Computed values

A15 V3Ge (Pm-3n), Re substituting for Ge, 1 in 8 by DFT-r2SCAN → density of states within about 0.4 eV of the Fermi level 1.060 states/eV per atom
BiRhBr6 (C2), sheet, 1 layer by HISS → theoretical smallest direct gap 3.312 eV, hole mass (harmonic mean over directions) 5.489 m_e
CsRbAuCl(11-20) surface (No. 160), 7.2 Å thick film by DFT-HSE06 → electron affinity 1.58 eV
Ga8RhSe7 (No. 12), two dopants in close proximity by rVV10 (remark: doubtful) → net spin moment of the cell 0.122 μB, largest spin moment on one atom 0.029 μB
Ni4Cu4Zn (No. 139), palladium-for-copper substitution, 1 in every 12 substituted by DFT-HSE06 → density of states within about 0.4 eV of the Fermi level 0.541 states/eV per atom
Ru6Co6Cu3Ni (No. 42) by DFT-r2SCAN (remark: doubtful) → highest zone-centre vibration of the computed cell 273.4 cm⁻¹, energy of mixing from Ru3Co3Cu2 and Ru3Co3Ni2 in the Pmm2 structure 2.723 meV/atom
InSbS4 (No. 10), isolated sheet, 1L by r2SCAN-L → theoretical smallest direct gap 0.998 eV
Ca2CuGa3Al4 (C222), Ge substituting for Ga (5-fold site), 1 in 9 by DFT-PBEsol → density of states within about 0.4 eV of the Fermi level 0.285 states/eV per atom
TaOI2 (No. 12), isolated sheet, layer count 2 by HSE06+D3 → mean distance to the nearest neighbour 2.375 Å, height between the outermost atoms 12.31 Å, mean spacing of the layers 7.707 Å
MgCdHgS3 (Imm2), (010) surface, 8.2 Å film by DFT-r2SCAN → theoretical smallest direct gap 1.865 eV
ZnCd5SnO8 (No. 71) by SevenNet-l3i5 (machine-learned potential) → highest zone-centre vibration of the computed cell 503.9 cm⁻¹
ordered PtSe1.4Te0.6 (No. 8), neutral selenium interstitial, calculated in a cell of 45 atoms by r2SCAN+D3(BJ) → density of states within about 0.4 eV of the Fermi level 0.286 states/eV per atom